Simulation summary

r²SCAN ΔSCF gives a Ga atom (neighbours O at 1.81, 1.83, 1.84 and 1.86 Å; nearest metal Ga at 3.01 Å; 2.16 Å from the defect) at interstitial H (charge +1; as a hydroxyl; nearest metals Ga at 2.2 Å, Ga at 2.5 Å, In at 2.6 Å, Ga at 2.8 Å and Ga at 3.0 Å) in amorphous ternary oxide containing indium and gallium in a mole ratio of 1 to 5 (remark: not checked against measurements; a learned potential made the glass; without the cell's charged background, about 0.2 eV higher per unit of positive charge) a ΔE_B(Ga 2p) with respect to the pristine-film Ga average of 0.01 eV.

rev-vdW-DF2 predicts that the band of the C-C stretch of CH3 bonded to C (mixed with the N-C stretch of CH3 bonded to N; the 2nd highest in wavenumber of 3 such; 2 modes per cell) at the reacting site after the step Hf(NEtMe)4 → Hf(NEtMe)3* + NEtMe* on unpassivated Ge(100) reconstructed into asymmetric dimers with p(2×2) periodicity (supercell cross-section 1.3 nm²) (remark: the product may have lower forms) has an intensity-weighted mean harmonic frequency of 1021 cm^-1.

r2SCAN gives the point defect Cd_Mo in Mo3Al (No. 223) (chemical-potential range limited by precipitation of the pure elements or by vacancies forming spontaneously, without other compounds as competing phases) (remark: not checked against measurements) a dissolution energy of Cd from bulk Cd (Mo-rich) of 2.66 eV and a dissolution energy of Cd from bulk Cd (Al-rich) of 2.32 eV.

LAK ΔSCF on r²SCAN geometries predicts that a Hf atom (bonded to 5 O at 1.99 to 2.22 Å, 1 H at 2.31 Å and 1 Pt at 3.00 Å; bonded to the added H; 3.0 Å into the monoclinic HfO2(010) from the electrode's outer plane) at H on O's site (1.7 Å into the monoclinic HfO2(010) from the electrode's outer plane) in a stack of monoclinic HfO2(010) between Pt(111) electrodes (remark: atoms' shifts narrowly missed their lab check; one small model of the interface; the shift's zero is unsure by a few tenths of an eV; the frozen core made Hf's shifts 21% too large in test molecules) has a hafnium 4f core-electron binding energy relative to its average between 3 and 5.5 Å from the metal in defect-free monoclinic HfO2(010) of -0.12 eV.

r²SCAN+rVV10 gives antipolar orthorhombic (Pbca) ZrO2 with Tm on 12.5% of the cation sites and compensating vacancies on 3.12% of the O sites (stress-free, one quasi-random Zr28Tm4O62 cell) a V per cation of 34.28 Å3.

rev-vdW-DF2 predicts that the band of the O-H stretch of OH bonded to Ti (one mode per cell) on hydroxylated anatase TiO2(001), with 4.7 terminal OH per nm² (supercell cross-section 1.3 nm²) (remark: not checked against measurements; the real surface's full reconstruction is left out) has an I_IR per cell (E ⊥ surface) of 70 km/mol.

harmonic transition-state theory on RPBE//rev-vdW-DF2 predicts that the reaction Rh(CH2CHCHCH2)(Cp)* → Rh(CH2CHCCH2)(Cp)* + H* on Rh(211) precovered with 1.7 (Cp) per nm² (cell cross-section 1.78 nm^2) (remark: the layer rearranges into a higher form than its reference, and a lower one may exist; the search may have missed a lower arrangement of the layer; may be too fast, as any rise to the separated fragments isn't counted; the reactant is unbound in this method, so this means little) has a lg(k_fwd/s⁻¹) at 200 °C of 3.0, a lg(k_fwd/s⁻¹) at 300 °C of 4.7 and a lg(k_fwd/s⁻¹) at 400 °C of 5.8.

rev-vdW-DF2 on r²SCAN+rVV10 geometries predicts that the reaction Ta-O + HBr → Ta-Br + H-O of one molecule with one Ta-O bond in Ta2O5 glass (typical-bond average, N = 3) (remark: the same calculation in r2SCAN+rVV10 missed its lab check on reaction energies; a learned potential made the glass; the search is unsure in glasses with a metal; many such bonds gave no path; at some sites the attacked bond doesn't fully break; at some sites the search may have missed a lower form; at some sites it includes a lasting rearrangement of the glass) has an energy change on reaction, starting from the free gas and the gas-free glass (negative when favoured) of 1.73 eV.

r²SCAN+rVV10//rev-vdW-DF2 gives MoO2Br2 adsorbed on Si-terminated Mo3Si(110) precovered with 7.4 Cl per nm² (cell cross-section 1.35 nm^2) (remark: the same calculation in rev-vdW-DF2 missed its lab check on clean surfaces; the layer rearranges into a higher form than its reference, and a lower one may exist) an adsorption energy E_ads (negative = bound) of -1.49 eV.

r²SCAN+rVV10 on r²SCAN geometries gives Rh interstitial in a-LaAlO3 (charge state +3, E_F at midgap, averaged over the lowest-energy site of each cell) (remark: not checked against measurements; a learned potential made the glass) a solution energy relative to bulk Rh of 3.36 eV and a solution energy relative to an isolated Rh atom of -2.43 eV.

PBEsol ΔSCF on r²SCAN+rVV10 geometries predicts that a C atom (bonded to H and 2 C, and to Ir of the surface; C-C 1.44 to 1.48 Å, C-surface Ir 2.21 Å) of intact adsorbed (1,3-cyclohexadiene)(methylcyclopentadienyl)iridium on clean (111) surface of iridium (surface coverage 0.98 nm⁻²) (remark: not checked against measurements; partly dissociated, with a bond stretched by over 18%) has a core-level C 1s binding-energy shift (relative to C bonded to H, 2 C and Ir in gaseous Ir(MeCp)(chd), 1.42, 1.43 and 2.27 Å from its heavy neighbours, after adding the adsorbate-free surface's work function) of -0.24 eV.

HSE06 gives a substitutional Ge at the Ga dangling-bond site (three N neighbours) near the interface between Si3N4 and the polar faces of Al0.25Ga0.75N (0.6 Å into Al0.25Ga0.75N from its metal-face (0001) plane, which forms interface 1 with Si3N4) (remark: one site in one model; this method missed its lab check) an isotropic 73Ge hyperfine splitting constant of the atom bearing the most spin density, in the +1 charge state of -380.8 MHz.

r2SCAN predicts that the C_P–P_In center in zincblende InP (ground-state structure at each charge state q) (remark: one charge would lose its carrier to a band) has a transition level ε(0/−) measured from the VBM of 1.05 eV, a pressure coefficient of ε(0/-1) − E_V of 52 meV/GPa and a pressure dependence of the (0/-1) level depth below E_C, d(E_C − E_T)/dP of 33 meV/GPa.

r²SCAN on HSE06 geometries gives the Mg_In–Ti_In center in bixbyite In2O3 (No. 206) (charge +1, spin 1/2, on the In site with 6 O at a mean 2.18 Å and the In site with 6 O at a mean 2.19 Å, about C1 symmetry, nucleus: In with 6 O at 2.12 to 2.36 Å, 2.36 Å from the atom with the most spin) (remark: a lower, rearranged state exists) an e²Qq/h of ¹¹⁵In of 233 MHz and a ∫(ρ↑ − ρ↓) dV over the atom's Voronoi cell of -0.003 electrons.

r²SCAN with HSE06 band edges gives K on Al's site in ScAl7N8 (Cm) (an ordered alloy, on the 2a site with 4 N neighbours at a mean 1.91 Å, in the growth that favours it most, with chemical potentials relative to the elements of 0 eV for K and -2.23 eV for Al) (remark: a lower state may be missing; the host itself is unstable; the chemical potentials are unsure; not converged with the cell's size; not checked against measurements) a formation energy at the VBM for charge state -2 of 10.31 eV and a formation energy (E_F = E_g/2) of 4.97 eV.

r²SCAN with semicore states predicts that an O atom (bonded to 2 In, 1 Ga and 1 Zn at 2.12 to 2.22 Å) in amorphous In-Ga-Zn-O (In:Ga:Zn = 1:2:1) (defect-free, melt-quenched sample 6) (remark: such values missed their lab check; a learned potential made the glass) has a ¹⁷O quadrupolar coupling constant C_Q of 4.36 MHz.

PBEsol on HSE06 geometries predicts that C on O's site next to Sc on Zr's site in monoclinic ZrO2 (P21/c) (charge 0, spin 1/2, on the O site with 3 Zr at a mean 2.09 Å, about C1 symmetry, nucleus: O with 3 Zr at 2.01 to 2.11 Å, 2.82 Å from the atom with the most spin) (remark: this charge is never the stable one) has an isotropic hyperfine parameter a for ¹⁷O of -5.13 MHz, an anisotropic part b of the ¹⁷O hyperfine interaction (A∥ = a_iso + 2b) of -2.07 MHz, an oxygen-17 quadrupole coupling constant (QCC) of 0.74 MHz and a ∫(ρ↑ − ρ↓) dV over the atom's Voronoi cell of 0.013 electrons.

PW6B95-D3(BJ)//ωB97X-D3(BJ) gives the gas-phase oxidative addition RhH(PF3)3 + SiH2Cl2 → RhH2(SiHCl2)(PF3)3 (remark: the same calculation in ωB97M-V missed its lab check on transition metals' reaction enthalpies) a ΔH_r(T = 298 K) of -88.5 kJ mol⁻¹.

PBEsol predicts that antipolar orthorhombic (Pbca) Hf0.5Zr0.5O2 with Ho on 6.25% of the cation sites and compensating vacancies on 1.56% of the O sites (stress-free, one quasi-random Hf15Zr15Ho2O63 cell) (remark: not checked against measurements) has an energy relative to the polar o-phase (Pca2_1) of -10.2 meV per formula unit.

LDA gives a (110) superlattice of perovskite SrTiO3 and CaTiO3 (3 and 1 cation planes in turn, stress-free, space group Pnc2, pseudocubic axes a ≤ b) (remark: the same calculation in PBEsol on the r2SCAN+rVV10 structure missed its lab check) an optical dielectric constant along the a axis of 6.26, a high-frequency relative permittivity ε_∞ in the b direction of 6.26 and a high-frequency relative permittivity parallel to the c axis of 6.06.

r²SCAN+rVV10 gives an O vacancy near the interface of amorphous SiO2 on one-layer MoS2 (2-coordinated site (all Si) in amorphous SiO2, 6.5 Å away from interface 2) (remark: one site in one model; a nearby site is lower; a lower state of another sort isn't counted; includes a wider rearrangement of the stack; not converged with the cell's size; the same calculation in HSE06 missed its lab check) an effective correlation energy U_eff at charge state +1 of -2.79 eV.

r2SCAN predicts that an H atom (neighbours In at 1.95 Å (which has 5 O), In at 1.97 Å (5 O); nearest O at 2.59 and 2.67 Å) at an O vacancy holding one H (charge +1; as H on metal; the missing O was bonded to 4 In; nearest metals In at 2.2 Å, In at 2.2 Å, In at 2.5 Å, In at 2.6 Å and Ga at 3.6 Å) in amorphous ternary oxide containing indium and gallium in a mole ratio of 2 to 1 (remark: such values missed their lab check, which had only other elements; a learned potential made the glass) has a quadrupolar coupling C_Q(²H) of -0.031 MHz and a η (EFG) of 0.85.

r²SCAN+rVV10 gives the reaction H2O(g) → OH* + H* (dissociative adsorption) at two neighbouring top atoms (bare Si and bare Si) on otherwise H-covered 4H-SiC(0001) (periodic surface cell, 0.98 nm²) (remark: not checked against measurements; its electronic state is in doubt) an E_rxn (product vs. separated reactants) of -4.16 eV.

r2SCAN predicts that the Hf_Si–K_i center in α-quartz SiO2 (No. 154) (charge state +1) has an O Bader charge (one atom, 5.0 Å from the defect center) of -1.62 e.